Calculated properties

| Compound | Space group | Method | Result |
|---|---|---|---|
| ecandrewsite (ZnTiO3) | - | G0W0 from r2SCAN | complexity factor of the holes by G0W0 7.6; hole mass by G0W0, in the lightest direction 1.54 mₑ; hole mass by G0W0, in the heaviest direction 1.63 mₑ; assured complexity factor of the holes by G0W0 6.7; assured density-of-states mass of the holes by G0W0 5.13 mₑ |
| RbHg2In4 | I4/mmm | r2SCAN+rVV10, with independent particles | film's extinction coefficient k at 193 nm 1.34; film's refractive index n at 193 nm 0.39; thickness for an optical density of 3 at 193 nm 90 nm |
| Sn3Te4 | Pm-3m | HSE | formation energy -0.06 eV/atom |
| NaHoSe2 | R-3m | r²SCAN | volume 25.2 Å³/atom |